* HfSr4O6 (space group R-3c, #167), neutral Sr vacancy (6-fold site), 44-atom cell, from the pure elements: AM05 (remark: doubtful: it includes the strain energy of another functional's geometry) formation energy 6.35 eV
* SrMgIrO6 (space group P312), neutral O vacancy, 27-atom cell, from the pure elements: hybrid DFT (HSE06) (remark: doubtful: it includes the strain energy of another functional's geometry) formation energy -0.32 eV
* Cu3Ba3Si2 (space group R-3m, #166), neutral Ba-on-Cu antisite defect, 32-atom cell, from the pure elements: DFT (r2SCAN) formation energy 2.25 eV
* TaWMo2S8 (space group Pm), neutral Mo vacancy (site 1 of 2), 24-atom cell, from the pure elements: r2SCAN+rVV10 formation energy 6.57 eV
* C49 TiSi2 (space group Cmcm), neutral Ti vacancy, 30-atom cell, Ti-rich: PET-OMAD-S (machine-learned potential) formation energy 2.95 eV
* Cd3ZnSe3Te (space group Pmm2), neutral Cd vacancy (site 3 of 3), 32-atom cell, from the pure elements: MACE-MPA-0 (machine-learned potential) formation energy 1.98 eV
* Zr2C (space group P-3m1), neutral Zr vacancy, 27-atom cell, C-rich: TM (remark: doubtful: it includes the strain energy of another functional's geometry) formation energy 4.05 eV
* AlPtIr2Mo12 (space group Pmm2, #25), neutral Ir-on-Mo antisite defect (next to 4 Ir and 10 Mo), 32-atom cell, from the pure elements: hybrid DFT (HSE06) (remark: doubtful: it includes the strain energy of another functional's geometry) formation energy -0.64 eV
* Hg3CdS2Te2 (space group R3m, #160), neutral Hg-on-Cd antisite defect, 32-atom cell, from the pure elements: PET-OMat-S (machine-learned potential) formation energy 0.62 eV
* PbZr3O8 (space group I-42m, #121), neutral O vacancy (4-fold site), 24-atom cell, from the pure elements: DFT (r2SCAN) formation energy 1.80 eV
* Cu5Na8O10 (space group Cm, #8), neutral Cu vacancy (site 2 of 3), 46-atom cell, from the pure elements: DFT-PBEsol formation energy 0.56 eV
* Bi2Ca4Sb (space group I-42d, #122), neutral Sb-on-Bi antisite defect, 28-atom cell, from the pure elements: hybrid DFT (HSE06) (remark: doubtful: it includes the strain energy of another functional's geometry) formation energy -0.33 eV
* Pd4FeTi (space group Cmmm, #65), neutral Pd vacancy (site 1 of 2), 36-atom cell, from the pure elements: MACE-MPA-0 (machine-learned potential) formation energy 1.82 eV
* MgCd7Te8 (space group Fmm2), neutral Te vacancy (site 1 of 4), 32-atom cell, from the pure elements: DFT (LDA) (remark: doubtful: it includes the strain energy of another functional's geometry) formation energy 3.02 eV
* Ga5In2P4As3 (space group Cm, #8), neutral Ga vacancy (site 4 of 5), 28-atom cell, from the pure elements: DFT-PBEsol formation energy 3.83 eV
* Ti2Ir2NiCuAl2 (space group P-4m2), neutral Ir-on-Ti antisite, 32-atom cell, from the pure elements: DFT (r2SCAN) formation energy 1.85 eV
* Co2RhNb8Sb4 (space group I-42m, #121), neutral Rh-on-Nb antisite defect, 30-atom cell, from the pure elements: SevenNet-0 (machine-learned potential) formation energy -0.10 eV
* Hg5CdSeTe5 (space group P1, #1), neutral Se-on-Hg antisite defect (site 4 of 5), 24-atom cell, from the pure elements: PBEsol+D3(BJ) (remark: doubtful: it includes the strain energy of another functional's geometry) formation energy 1.50 eV
* InGa2Al3P6 (space group P-4m2), neutral Ga interstitial, 24-atom cell, from the pure elements: r2SCAN+D3(BJ)-ATM formation energy 3.47 eV
* Ba3CaSe4 (space group P4/mmm), neutral Se vacancy (next to 2 Ba and 4 Ca), 32-atom cell, from the pure elements: SevenNet-l3i5 (machine-learned potential) formation energy 2.53 eV
* TiPd9Te2 (space group P4/mmm), neutral Te vacancy, 24-atom cell, from the pure elements: r2SCAN+rVV10+SOC (remark: doubtful: it includes the strain energy of another functional's geometry) formation energy 1.97 eV
* ordered Sn0.125Si0.875C (space group C2, #5), neutral C self-interstitial, 48-atom cell, from the pure elements: DFT (LDA) (remark: doubtful: it includes the strain energy of another functional's geometry) formation energy 5.70 eV
* HgZn7SeTe7 (space group Pm), neutral Hg-on-Zn antisite (site 2 of 7), 32-atom cell, from the pure elements: DFT (r2SCAN) formation energy 0.91 eV
* RhRuLaAs2 (space group I-4m2, #119), neutral Ru self-interstitial, 25-atom cell, from the pure elements: PET-OMAD-S (machine-learned potential) (remark: doubtful: it relaxed to a cell whose proportions differ from the given one's by over 8%) formation energy 2.30 eV